Crystal & System & Functional & Remark & Hirshfeld moment of Pb [μB] & Net spin moment [μB] \\
\hline
individual Pb atom on a free-standing 1H-MoTe$_2$ monolayer in which O occupies one Te site of the upper Te plane & at the transition state for passing through & r²SCAN+rVV10 & the spin state depends on the k-mesh; the saddle is unconfirmed & 0.02 & 0.0 \\